Calculations on a Zn atom (bonded to 4 O; 3.14 Å from the defect) at an O vacancy with one H 3.4 Å away (charge -1; as H on metal; the missing O was bonded to 4 Zn; the metals nearest to the vacant site are In at 1.8 Å, Zn at 1.9 Å, Zn at 1.9 Å, Zn at 2.7 Å and Zn at 3.1 Å) in amorphous indium zinc oxide with an atomic In:Zn ratio of 1:3 with DFT (r2SCAN) (remark: such values missed their lab check; a learned potential made the glass; it may ionize in a larger cell; metals trap two of the electrons, and in HSE06 such forms are almost never as stable as charge +1) yield a quadrupole coupling C_Q of ⁶⁷Zn of 10.4 MHz and a field-gradient asymmetry η of 0.53.

With LAK on r2SCAN geometries, we obtain for a Zn atom (bonded to 4 O; 3.53 Å from the defect) at an O vacancy holding two H (charge +2; as one H on metal and a hydroxyl; the missing O was bonded to 1 Ga and 3 Zn; nearest metals Ga at 1.6 Å, Zn at 2.1 Å, Zn at 2.1 Å, Zn at 2.6 Å and In at 3.4 Å) in amorphous In-Ga-Zn oxide (In:Ga:Zn = 1:3:6) (remark: such values missed their lab check; a learned potential made the glass; the sign means little, as η is near 1) a quadrupole coupling C_Q of ⁶⁷Zn of 12.4 MHz.

With DFT (r2SCAN), we obtain for a Zn atom (bonded to 5 O at 2.00 to 2.23 Å) in amorphous In-Zn oxide (In:Zn = 1:2) (defect-free, quenched sample 4) (remark: such values missed their lab check; a learned potential made the glass) a quadrupole coupling C_Q of ⁶⁷Zn of 11.3 MHz and a field-gradient asymmetry η of 0.67.

Calculations on a Zn atom (bonded to 4 O; 3.60 Å from the defect) at an O vacancy holding one H (charge -1; as H on metal; the missing O was bonded to 4 Zn; nearest metals Zn at 1.6 Å, Zn at 1.7 Å, Zn at 1.7 Å, Zn at 2.2 Å and Zn at 3.5 Å) in amorphous gallium zinc oxide with an atomic Ga:Zn ratio of 1:5 with DFT (r2SCAN) (remark: such values missed their lab check; a learned potential made the glass; metals trap two of the electrons, and in HSE06 such forms are almost never as stable as charge +1) yield a quadrupole coupling C_Q of ⁶⁷Zn of -13.9 MHz and a field-gradient asymmetry η of 0.82.

With HSE06 on r2SCAN geometries, we obtain for a Zn atom (bonded to 4 O at 1.92 to 2.08 Å) in amorphous multicomponent oxide with In, Ga and Zn cations in a mole ratio of 2:1:2 (no defects, quench #6) (remark: such values missed their lab check; a learned potential made the glass) a quadrupole coupling C_Q of ⁶⁷Zn of -19.4 MHz.

With HSE06 on r2SCAN geometries, we obtain for a Zn atom (neighbours O at 1.98, 2.02, 2.02 and 2.49 Å; H at 1.71 Å; nearest metal Zn at 3.12 Å; 1.71 Å from the defect) at interstitial H (charge -1; as H on metal; nearest metals Zn at 1.7 Å, In at 1.9 Å, In at 2.8 Å, Zn at 2.8 Å and Zn at 2.9 Å) in amorphous In-Zn oxide (In:Zn = 1:5) (remark: such values missed their lab check; a learned potential made the glass; usually not the lowest form at this charge) a quadrupole coupling C_Q of ⁶⁷Zn of 16.6 MHz and a field-gradient asymmetry η of 0.43.

Calculations on a Zn atom (bonded to 4 O; 3.58 Å from the defect) at an O vacancy holding one H (charge +1; as H on metal; the missing O was bonded to 1 Ga and 3 Zn; nearest metals Zn at 1.8 Å, Zn at 2.0 Å, Zn at 2.3 Å, Ga at 2.9 Å and Zn at 3.4 Å) in amorphous In-Ga-Zn oxide (In:Ga:Zn = 2:1:3) with HSE06 on r2SCAN geometries (remark: such values missed their lab check; a learned potential made the glass) yield a quadrupole coupling C_Q of ⁶⁷Zn of 19.6 MHz.

Calculations on a Zn atom (neighbours O at 1.85, 1.91 and 1.94 Å; nearest metal Zn at 3.28 Å; 2.68 Å from the defect) at an O vacancy (charge +2; the missing O was bonded to 3 In and 1 Zn; nearest metals In at 2.2 Å, In at 2.3 Å, Zn at 2.7 Å, In at 2.7 Å and In at 3.4 Å) in amorphous In-Zn oxide (In:Zn = 5:1) with LAK on r2SCAN geometries (remark: such values missed their lab check; a learned potential made the glass) yield a quadrupole coupling C_Q of ⁶⁷Zn of 56.1 MHz and a field-gradient asymmetry η of 0.17.